First-principles data

Nb5Mn2 (I4/mmm, tetragonal), with the lattice vectors of Ta2Nb5 / DFT-r2SCAN / mean distance to the nearest neighbour 2.840 Å / mean distance from the Mn site to its 8 nearest neighbours 2.833 Å
CdAgSbS4 (I-4, tetragonal), with the lattice vectors of AgCdPS4 / DFT-r2SCAN / mean distance to the nearest neighbour 2.395 Å / mean distance from the Sb site to its 4 nearest neighbours 2.349 Å
TaTiCrC3 (Imm2, orthorhombic), with the lattice vectors of CrZrTaC3 / DFT-r2SCAN / mean distance to the nearest neighbour 2.230 Å / mean distance from the Ti site to its 6 nearest neighbours 2.241 Å
PtAgCuAl (Pmmm), +0.75% shear strain between [010] and [100] / DFT-r2SCAN / mean distance to the nearest neighbour 2.630 Å / shortest distance from Al to its first shell of neighbours 2.630 Å / longest distance from Al to its first shell of neighbours 2.836 Å
Hf3SSe3Te2 (Cm, monoclinic), (100) in-plane biaxial strain of +1.6%, no out-of-plane cell relaxation / r²SCAN+D3(BJ) / mean distance to the nearest neighbour 2.669 Å / shortest distance from S to its first shell of neighbours 2.524 Å / longest distance from S to its first shell of neighbours 2.543 Å
Sn2Nb6As (P-62m, hexagonal), with the lattice vectors of Hf6Sn2As / DFT-r2SCAN / mean distance to the nearest neighbour 2.746 Å / mean distance from the Nb site to its first shell of neighbours 3.103 Å
C4H10Se (P1), on the lattice of C4H10S / rVV10 / mean distance to the nearest neighbour 1.151 Å / mean distance from the Se site to its first shell of neighbours 1.487 Å
Zr2Pt2Te3Se5 (Pm), +1.6% uniaxial strain along [010], other dimensions held / r²SCAN+rVV10 / mean distance to the nearest neighbour 2.661 Å / shortest distance from Pt to its first shell of neighbours 2.573 Å / longest distance from Pt to its first shell of neighbours 2.644 Å